DFT results

short-circuited RuO2(100)/Hf0.5Zr0.5O2(001)/RuO2(100) capacitor with a polar Pca2_1 film and O-terminated electrodes, 8 cation planes thick, ordered alloy, rutile RuO2 strained to fit the film, abrupt single-domain model, polarization counted from cubic fluorite, with 1 O removed for each outermost cation at its top interface, polarized toward the top interface / LDA on r2SCAN+rVV10 geometries (remark: not checked against measurements; an electrode reconstructed; an energy is sensitive to spin; the reference film became distorted at an interface; includes any change in the interface's reconstruction) / energy change from the stoichiometric interface (relative to O2 at 0 K, uncorrected) 3.44 eV per O removed